DFT results

## interstitial H near the interface of amorphous Al2O3 on ZnO(11-20), 5.5 Å into the ZnO from interface 1, bonded to 1 O at charge +1, bonded to 3 Zn at charge -1
HISS results
remark: one site in one model; shallow levels aren't counted
stable charge state across the ZnO band gap: 1 e